r2SCAN+D3(BJ)-ATM+SOC predicts that a Ge-for-As substitution (next to 4 Al) in Al2Ga3As3Sb2 (space group No. 5) (1 of 9 replaced) has a calculated largest energy gap near the Fermi level of 0.557 eV and a calculated occupied-unoccupied gap of 0.000 eV.

r2SCAN+D3(BJ) predicts that Se substituting for Sb in rhombohedral Sb2Te3 (space group R-3m) (1 in 14) has a lattice parameter along the a axis of 4.273 angstrom, a unit cell dimension c of 31.01 angstrom, an average distance from the dopant site to its 6 nearest neighbors of 3.428 angstrom and a per-atom volume change ΔV/V0 of -0.076 %.

hybrid DFT (HSE06) gives CsRbPb2Br6 (space group P4/mmm) a volume of 42.2 Å³ per atom.

SCAN gives a Se-for-S substitution in Ba2SH2 (space group No. 164) (1 of 6 replaced) a calculated largest energy gap near the Fermi level of 2.380 eV and a calculated occupied-unoccupied gap of 2.380 eV.

DFT (r2SCAN) gives MoSi2-type AlAu2 a formation energy per atom of -0.31 eV/atom. In the lab, AlAu2 (γ) shows a formation enthalpy of -104.7 kJ/mol.

DFT-PBEsol predicts that a W-for-Ir substitution in Cu3Au-type Ir3Ti (8.33% W substitution) has an electronic DOS in a window of about ±0.4 eV centered on the Fermi energy of 0.683 states/eV per atom.

hybrid DFT (HSE06) predicts that the (10-10) surface of V2ZnN (space group P63/mmc) (5.0 Å film) has a calculated Eg of 0.00 eV.

DFT (r2SCAN) gives Ga2Mg (110) (space group No. 139) (8.6 Å thick film) a surface energy of 0.56 J/m2.

DFT-PBEsol gives Pd2GdSi (100) (space group No. 62) (7.3 Å thick film) an electronic DOS in a window of about ±0.2 eV centered on the Fermi energy of 0.889 states/eV per atom, a spin polarisation near the Fermi level of -17.80 % and a maximum spin magnetic moment on a single atom of 7.021 Bohr magnetons.

r2SCAN+D3(BJ) predicts that a Te-for-Se substitution (site 1 of 3) in monoclinic As2Se3 (1 of 24 replaced) has a substitution energy E_sub of 0.43 eV.

DFT (r2SCAN) gives Ga3Al5P8 (space group R3m) a lattice parameter along the a axis of 3.868 angstrom and a unit cell dimension c of 75.77 angstrom.

PET-OMat-S (machine-learned potential) predicts that MoNiB (space group No. 125) has an elastic tensor component C44 of 106.0 GPa, a highest Γ-point phonon frequency of the simulation cell of 659.1 1/cm, a Voigt-Reuss-Hill Poisson ratio ν_VRH of 0.321, a polycrystalline longitudinal sound velocity of 6.742 km/s, a polycrystalline shear wave velocity of 3.461 km/s and an elastic-constant Debye temperature TD of 525.8 K.

optB88-vdW gives RhRu4Ti5 (110) (space group No. 123) (6.5 Å thick film) (remark: doubtful: it includes the strain energy of another functional's geometry) a surface energy of 2.62 J/m2.

DFT-PBEsol gives Mg4La6BC (space group C2/m) a ρ_calc of 4.793 g/cc, a mean NN distance of 2.763 angstrom, a lattice parameter along the a axis of 10.76 angstrom, a b of 7.239 angstrom, a unit cell dimension c of 8.903 angstrom and a lattice parameter β (conventional cell) of 107.6 deg.

MS-B86bl predicts that Sb substituting for Ge in BaAuGe (space group P213) (1 in 8) (remark: doubtful: it includes the strain energy of another functional's geometry) has a substitution energy E_sub of -0.33 eV.

EAM (force field) gives Cu2Ag3Al4 (space group Fmm2) an arithmetic mean of the Voigt and Reuss shear moduli of 38.37 GPa, an E_Hill of 104.1 GPa, a highest Γ-point phonon frequency of the simulation cell of 273.6 1/cm, a ΔH_mix relative to Cu5Al4 (I4/mmm) and Ag5Al4 (I4/mmm) of 8.541 meV per atom, a Voigt-Reuss-Hill Poisson ratio ν_VRH of 0.356 and a polycrystalline longitudinal sound velocity of 5.129 km/s.

r2SCAN+rVV10 predicts that stannite HgCu2GeTe4 (100) (15.3 Å thick film) has an electron affinity χ of 4.75 eV.

DFT (r2SCAN) predicts that Al2TiHf (space group No. 123) has a lattice parameter along the a axis of 4.094 angstrom and a unit cell dimension c of 4.143 angstrom.

r2SCAN+D3(BJ)-ATM gives RbFrO4 (010) (space group No. 12) (8.5 Å thick film) an electronic DOS in a window of about ±0.2 eV centered on the Fermi energy of 1.901 states/eV per atom.

DFT-PBEsol predicts that WMoP2O8F2 (space group No. 2) (remark: doubtful: the cells may be in different spin or electronic states, so their differences needn't come from the stated change) has a lattice parameter along the a axis of 5.256 angstrom, a b of 5.374 angstrom and a unit cell dimension c of 7.531 angstrom.

rev-vdW-DF2 gives NiZrGe (001) (space group No. 129) (12.8 Å thick film) (remark: doubtful: it includes the strain energy of another functional's geometry) a surface energy of 1.69 J/m2.

vdW-DF-cx predicts that Se substituting for N (2-fold site) in CaN6 (space group Fddd) (1 in 36) (remark: doubtful: it includes the strain energy of another functional's geometry) has a substitution energy E_sub of 3.83 eV.

PET-OMat-S (machine-learned potential) predicts that Al3ZnCo2 (space group No. 123) has a formation energy per atom of -0.38 eV/atom.

PET-OMat-S (machine-learned potential) predicts that NbZr2HfN4 (space group No. 166) (remark: without LO-TO splitting) has a highest phonon wavenumber at q = 0 (without LO–TO splitting) of 510 1/cm.

PET-OMAD-S (machine-learned potential) predicts that InPdPtLa (space group No. 186) has a bulk modulus B of 96 GPa.

DFT (r2SCAN) predicts that the (100) surface of PuMn2Si2 (space group I4/mmm) (7.6 Å film) has a net magnetization of 1.97 μ_B/atom.

DFT (LDA) gives a Bi-for-Se substitution in W3NbS7Se (space group No. 156) (1 of 4 replaced) an electronic DOS in a window of about ±0.4 eV centered on the Fermi energy of 0.157 states/eV per atom.

vdW-DF-cx predicts that Sn3Ti2S6Se4 (space group No. 12) has a volume of 23.3 Å³ per atom.

hybrid DFT (HSE06) gives InV4C2Sb (space group No. 187) a calculated Eg of 0.00 eV.

vdW-DF-C09 predicts that Ni2CoSb (space group No. 123) has an electronic DOS in a window of about ±0.4 eV centered on the Fermi energy of 0.952 states/eV per atom.

DFT-PBEsol gives Co3Ta (100) (space group No. 139) (5.4 Å thick film) a surface energy of 3.24 J/m2.

DFT-PBEsol predicts that the (110) surface of MgAu5Cu4 (space group P4/mmm) (9.0 Å film) has a surface energy of 1.14 J/m2.